Calculated properties

With WC, we obtain for a (010)-oriented film of PdNiGeSi (about 12 Å thick (on the ordered crystal's own axes), with Pt for the outermost Ge) a density of states within about 0.2 eV of the Fermi energy of 0.501 states/eV per atom. With r2SCAN+rVV10, we obtain for a (11-20) slab of WC-type NbN (P-6m2) (10.3 Å film) a density of states within about 0.2 eV of the Fermi energy of 0.424 states/eV per atom. With DFT (LDA), we obtain for beta-Sn a density of states within about 0.2 eV of the Fermi energy of 0.506 states/eV per atom and a mean magnitude of the group velocity on the Fermi surface of 12.28 10⁵ m/s. Calculations on the (010) surface of NaLiGa8 (C2/m) (4.2 Å film) with r2SCAN+D3(BJ)-ATM (remark: doubtful) yield a density of states within about 0.2 eV of the Fermi energy of 0.163 states/eV per atom. Calculations on Si3CGe2 (P3m1) with DFT (PBE) yield a density of states within about 0.2 eV of the Fermi energy of 0.129 states/eV per atom. With PW91, we obtain for a (100) slab of beta-MnO2 (P4_2/mnm) (6.7 Å film) (remark: not the ground state) a density of states within about 0.2 eV of the Fermi energy of 0.340 states/eV per atom, a spin polarization near the Fermi level of 99.55 % and a max. atomic spin moment m_s of 2.930 μB. With DFT (LDA), we obtain for a (0001)-oriented film of Sb (about 15 Å thick, with As for the outermost Sb) a density of states within about 0.2 eV of the Fermi energy of 0.161 states/eV per atom. With DFT (r2SCAN), we obtain for a (110) slab of beta-CoAl (6.0 Å film) a density of states within about 0.2 eV of the Fermi energy of 0.733 states/eV per atom. Calculations on a (001) slab of B20 NiSi (P2_13) (6.7 Å film) with DFT (PBEsol) yield a density of states within about 0.2 eV of the Fermi energy of 0.371 states/eV per atom. Calculations on a (111) slab of L12 Ni3Pd (Pm-3m) (8.4 Å film) with DFT (PBE) yield a density of states within about 0.2 eV of the Fermi energy of 1.819 states/eV per atom, a spin polarization near the Fermi level of -82.65 % and a max. atomic spin moment m_s of 0.802 μB. Calculations on a (100) slab of Nb2Mo3 (C2/m) (19.4 Å film) with DFT (r2SCAN) yield a density of states within about 0.2 eV of the Fermi energy of 0.608 states/eV per atom. With PBE+D3(BJ), we obtain for a (10-10) slab of dhcp Al (4.9 Å film) (remark: doubtful) a density of states within about 0.2 eV of the Fermi energy of 0.426 states/eV per atom. With DFT (r2SCAN), we obtain for a (11-20) slab of RuCuAl4 (R-3m) (6.2 Å film) a density of states within about 0.2 eV of the Fermi energy of 0.607 states/eV per atom. With revPBE, we obtain for the (110) surface of Ag (Fm-3m) (7.1 Å film) (remark: doubtful) a density of states within about 0.2 eV of the Fermi energy of 0.251 states/eV per atom. Calculations on B2 NiAl (Pm-3m) with DFT (LDA) yield a density of states within about 0.2 eV of the Fermi energy of 0.406 states/eV per atom and a mean magnitude of the group velocity on the Fermi surface of 7.510 10⁵ m/s. Calculations on a (11-20) slab of BaZrPI (R3m) (6.1 Å film) with DFT (PBEsol) yield a density of states within about 0.2 eV of the Fermi energy of 0.693 states/eV per atom. With DFT (LDA), we obtain for NiTi2 (Fm-3m) a density of states within about 0.2 eV of the Fermi energy of 1.786 states/eV per atom. Calculations on a nanosheet of TiSSe (P3m1) (2 layers) with DFT (LDA) yield a density of states within about 0.2 eV of the Fermi energy of 0.249 states/eV per atom. Calculations on TiSe (Pnma) with DFT (PBEsol) yield a density of states within about 0.2 eV of the Fermi energy of 0.541 states/eV per atom. Calculations on a (100) slab of Hf3Ge2 (P4/mbm) (3.5 Å film) with DFT (PBEsol) yield a density of states within about 0.2 eV of the Fermi energy of 1.385 states/eV per atom. With DFT (LDA), we obtain for a (311) slab of Ni (Fm-3m) (14.5 Å film) a density of states within about 0.2 eV of the Fermi energy of 1.703 states/eV per atom, a spin polarization near the Fermi level of -77.90 % and a max. atomic spin moment m_s of 0.684 μB. Calculations on a (010) slab of CoCuGaAs (Pmn2_1) (17.3 Å film) with DFT (PBEsol) yield a density of states within about 0.2 eV of the Fermi energy of 0.541 states/eV per atom. Calculations on the (100) surface of Pd2Ni3 (C2/m) (7.3 Å film) with DFT (PBEsol) yield a density of states within about 0.2 eV of the Fermi energy of 1.684 states/eV per atom, a spin polarization near the Fermi level of -79.19 % and a max. atomic spin moment m_s of 0.828 μB. Calculations on a (110) film of Au5Ag (about 8 Å thick ({210} on the underlying cubic axes), with Ni for the outermost Au) with DFT (r2SCAN) (remark: doubtful) yield a density of states within about 0.2 eV of the Fermi energy of 0.509 states/eV per atom and a spin polarization near the Fermi level of -40.09 %. Calculations on a (100) slab of LaBC (I4mm) (6.0 Å film) with DFT (r2SCAN) yield a density of states within about 0.2 eV of the Fermi energy of 0.336 states/eV per atom. Calculations on a (001) slab of rutile-type WO2 (9.3 Å film) with DFT (LDA) yield a density of states within about 0.2 eV of the Fermi energy of 0.310 states/eV per atom. With PW91, we obtain for HfZrN2 (C2/m) a density of states within about 0.2 eV of the Fermi energy of 0.306 states/eV per atom. With DFT (PBE), we obtain for a (10-11) slab of SrAg4As2 (R-3m) (11.8 Å film) a density of states within about 0.2 eV of the Fermi energy of 0.298 states/eV per atom. Calculations on the (11-20) surface of L11 NiCu (R-3m) (7.4 Å film) with DFT (PBE) yield a density of states within about 0.2 eV of the Fermi energy of 1.203 states/eV per atom. With DFT (PBE), we obtain for the (001) surface of AuZr2 (I4/mmm) (5.7 Å film) a density of states within about 0.2 eV of the Fermi energy of 1.683 states/eV per atom. With LDA (VWN), we obtain for a (111) film of LiZn (about 11 Å thick, with Cd for the outermost Li) a density of states within about 0.2 eV of the Fermi energy of 0.375 states/eV per atom. Calculations on InAlBi2 (R-3m) with DFT (PBE) yield a density of states within about 0.2 eV of the Fermi energy of 0.613 states/eV per atom.